Computed values

the reaction MoCl5* → MoCl4* + Cl* on Mo(110) precovered with 5.3 H per nm², 1.12 nm² cell by optB88-vdW//rev-vdW-DF2 (remark: the same calculation in rev-vdW-DF2 missed its lab check on clean surfaces' barriers; it may split as it lands; further bonds break past the saddle; the top lies below the separated reactants or products) => activation barrier relative to the adsorbed reactant -0.01 eV